Simulation summary

When Ga4SiSe4 (I-4, #82) is calculated with GGA-PBE, the volumetric mass density is 4.56 g/cm³ and the E_coh is 3.32 eV/atom.